Simulation summary

a-InGaZnO4 (cooling rate 270 K/ps), O atom (bonded to 1 In and 2 Ga; 3.03 Å from the defect) at interstitial H (charge +1; as a hydroxyl; nearest metals Zn at 2.4 Å, Zn at 2.6 Å, In at 2.7 Å, Ga at 3.0 Å and In at 3.0 Å) by r²SCAN (remark: not checked against measurements; a learned potential made the glass; includes a lasting rearrangement of the glass; without the cell's charged background, about 0.2 eV higher per unit of positive charge; with the core hole its sign may differ) -> O 1s binding energy shift in the initial-state approximation, relative to the O mean in the pristine film 0.34 eV, initial-state contribution to the O 1s binding energy shift, referenced to the same atom with no defect present -0.04 eV
amorphous In-Ga-Zn oxide (In:Ga:Zn = 4:2:3), O atom (bonded to 4 In; 3.95 Å from the defect) at interstitial H (charge +1; as a hydroxyl; nearest metals Zn at 2.4 Å, Zn at 2.5 Å, Ga at 2.6 Å, In at 2.7 Å and In at 2.8 Å) by r²SCAN (remark: not checked against measurements; a learned potential made the glass; without the cell's charged background, about 0.2 eV higher per unit of positive charge; with the core hole its sign may differ) -> O 1s binding energy shift in the initial-state approximation, relative to the O mean in the pristine film 0.11 eV, initial-state contribution to the O 1s binding energy shift, referenced to the same atom with no defect present 0.08 eV
amorphous In-Ga oxide (In:Ga = 1:1), O atom (bonded to 3 In and 1 Ga; 3.82 Å from the defect) at interstitial H (charge +1; as a hydroxyl; nearest metals In at 2.6 Å, Ga at 2.8 Å, In at 2.8 Å, Ga at 3.0 Å and Ga at 3.0 Å) by r²SCAN (remark: not checked against measurements; a learned potential made the glass; without the cell's charged background, about 0.2 eV higher per unit of positive charge; with the core hole its sign may differ) -> O 1s binding energy shift in the initial-state approximation, relative to the O mean in the pristine film 1.36 eV, initial-state contribution to the O 1s binding energy shift, referenced to the same atom with no defect present 0.71 eV
a-Ga2O3, O atom (neighbours Ga at 1.84 Å (which has 4 O), Ga at 1.95 Å (5 O), Ga at 1.99 Å (6 O)), defect-free, melt-quenched sample 1 by r²SCAN (remark: not checked against measurements; a learned potential made the glass) -> O 1s binding energy shift in the initial-state approximation, relative to the O mean in the pristine film -0.27 eV
amorphous 2:1:2 indium-gallium-zinc oxide, O atom (bonded to 2 In and 1 Zn; 3.93 Å from the defect) at interstitial H (charge -1; as a hydroxyl; nearest metals Zn at 2.4 Å, In at 2.5 Å, Zn at 2.7 Å, Zn at 2.7 Å and In at 2.9 Å) by r²SCAN (remark: not checked against measurements; a learned potential made the glass; metals trap two of the electrons, and in HSE06 such forms are almost never as stable as charge +1; includes a lasting rearrangement of the glass; without the cell's charged background, about 0.2 eV higher per unit of positive charge; with the core hole its sign may differ) -> O 1s binding energy shift in the initial-state approximation, relative to the O mean in the pristine film -0.33 eV, initial-state contribution to the O 1s binding energy shift, referenced to the same atom with no defect present 0.57 eV
amorphous In-Ga-Zn oxide (In:Ga:Zn = 5:1:6), O atom (bonded to 2 In and 2 Zn; 3.76 Å from the defect) at an O vacancy holding two H (charge +2; as one H on metal and a hydroxyl; the missing O was bonded to 1 In and 3 Zn; nearest metals Zn at 1.8 Å, In at 2.0 Å, Zn at 2.4 Å, Zn at 2.4 Å and In at 3.6 Å) by r²SCAN (remark: not checked against measurements; a learned potential made the glass; includes a lasting rearrangement of the glass; without the cell's charged background, about 0.2 eV higher per unit of positive charge; with the core hole its sign may differ) -> O 1s binding energy shift in the initial-state approximation, relative to the O mean in the pristine film 0.11 eV, initial-state contribution to the O 1s binding energy shift, referenced to the same atom with no defect present 0.04 eV
amorphous indium-zinc oxide (2:1 In:Zn), O atom (bonded to 4 In; 3.08 Å from the defect) at an O vacancy holding two H (charge 0; as two H on metals; the missing O was bonded to 4 In; nearest metals In at 2.1 Å, In at 2.2 Å, In at 2.7 Å, In at 3.0 Å and In at 3.5 Å) by r²SCAN (remark: not checked against measurements; a learned potential made the glass; the structure isn't a minimum in HSE06; with the core hole its sign may differ) -> O 1s binding energy shift in the initial-state approximation, relative to the O mean in the pristine film 0.20 eV, initial-state contribution to the O 1s binding energy shift, referenced to the same atom with no defect present 0.20 eV
amorphous 1:2:1 indium-gallium-zinc oxide, O atom (bonded to 1 In, 1 Ga and 1 Zn; to 1 In, 2 Ga and 1 Zn without the defect; 2.72 Å from the defect) at an O vacancy (charge +2; the missing O was bonded to 1 In and 2 Ga; nearest metals Ga at 2.0 Å, In at 2.4 Å, Ga at 2.6 Å, Zn at 2.6 Å and In at 3.2 Å) by r²SCAN (remark: not checked against measurements; a learned potential made the glass; includes a lasting rearrangement of the glass; without the cell's charged background, about 0.2 eV higher per unit of positive charge; with the core hole its sign may differ) -> O 1s binding energy shift in the initial-state approximation, relative to the O mean in the pristine film -0.03 eV, initial-state contribution to the O 1s binding energy shift, referenced to the same atom with no defect present 0.02 eV
amorphous 1:1:4 indium-gallium-zinc oxide, O atom (bonded to 1 Ga and 3 Zn; 2.92 Å from the defect) at an O vacancy holding one H (charge +1; as H on metal; the missing O was bonded to 4 Zn; nearest metals Zn at 1.9 Å, Zn at 2.1 Å, Zn at 2.4 Å, Zn at 2.8 Å and Zn at 2.9 Å) by r²SCAN (remark: not checked against measurements; a learned potential made the glass; without the cell's charged background, about 0.2 eV higher per unit of positive charge; with the core hole its sign may differ) -> O 1s binding energy shift in the initial-state approximation, relative to the O mean in the pristine film -0.11 eV, initial-state contribution to the O 1s binding energy shift, referenced to the same atom with no defect present -0.03 eV
amorphous In-Ga-Zn oxide (In:Ga:Zn = 1:3:6), O atom (bonded to 4 Zn; 2.93 Å from the defect) at an O vacancy holding one H (charge -1; as H on metal; the missing O was bonded to 1 Ga and 2 Zn; nearest metals Ga at 1.5 Å, Zn at 1.7 Å, Zn at 1.8 Å, Zn at 2.7 Å and Ga at 3.3 Å) by r²SCAN (remark: not checked against measurements; a learned potential made the glass; metals trap two of the electrons, and in HSE06 such forms are almost never as stable as charge +1; without the cell's charged background, about 0.2 eV higher per unit of positive charge; with the core hole its sign may differ) -> O 1s binding energy shift in the initial-state approximation, relative to the O mean in the pristine film -0.21 eV, initial-state contribution to the O 1s binding energy shift, referenced to the same atom with no defect present 0.21 eV
amorphous 2:1:1 indium-gallium-zinc oxide, O atom (bonded to 3 In and 1 Zn; 2.78 Å from the defect) at an O vacancy (charge +2; the missing O was bonded to 2 In, 1 Ga and 1 Zn; nearest metals In at 2.1 Å, Zn at 2.4 Å, Ga at 2.4 Å, In at 2.7 Å and In at 3.5 Å) by r²SCAN (remark: not checked against measurements; a learned potential made the glass; the structure isn't a minimum in HSE06; without the cell's charged background, about 0.2 eV higher per unit of positive charge; with the core hole its sign may differ) -> O 1s binding energy shift in the initial-state approximation, relative to the O mean in the pristine film 0.67 eV, initial-state contribution to the O 1s binding energy shift, referenced to the same atom with no defect present 0.16 eV
amorphous In-Ga-Zn oxide (In:Ga:Zn = 1:3:2), O atom (bonded to 1 In and 2 Ga; 3.32 Å from the defect) at interstitial H (charge -1; as H on metal; nearest metals Ga at 1.6 Å, Zn at 2.0 Å, Ga at 2.6 Å, Ga at 2.9 Å and Ga at 3.0 Å) by r²SCAN (remark: not checked against measurements; a learned potential made the glass; usually not the lowest form at this charge; without the cell's charged background, about 0.2 eV higher per unit of positive charge; with the core hole its sign may differ) -> O 1s binding energy shift in the initial-state approximation, relative to the O mean in the pristine film -0.06 eV, initial-state contribution to the O 1s binding energy shift, referenced to the same atom with no defect present -0.06 eV